Computed values

| Crystal | Case | Theory | Remark | In 3d core-level shift (CLS) from the mean In binding energy in the pristine film [eV] |
|---|---|---|---|---|
| amorphous InGaZnO4 | In atom (neighbours O at 2.02, 2.05, 2.12 and 2.22 Å; nearest metal Zn at 3.28 Å; 3.05 Å from the defect) at an O vacancy (charge +2; the missing O was bonded to 3 In and 1 Ga; nearest metals In at 2.1 Å, Ga at 2.3 Å, In at 2.5 Å, In at 3.0 Å and Ga at 3.3 Å) | LAK ΔSCF on r2SCAN geometries | not checked against measurements; a learned potential made the glass; includes a lasting rearrangement of the glass; without the cell's charged background, about 0.2 eV higher per unit of positive charge | 0.47 |